compound, system, theory, remark, shortest Al–Ni bond [angstrom], longest Al–Ni bond [angstrom], shortest Al–Al bond length [angstrom], Al-Al bond length (max) [angstrom], interatomic distance of the Al-O bond (substrate to adsorbate) [angstrom]
clean NiAl(110), "surface Al atom (bonded to 6 Ni and 2 Al, and to O of the adsorbate; 0.2 Å above the adsorbate-free surface's top heavy atom) beside intact adsorbed Si(OEt)4, surface concentration Γ = 1.08 nm⁻²", r2SCAN+rVV10, "partly dissociated, with a bond stretched by over 18%", 2.50, 2.69, 2.90, 2.91, 1.89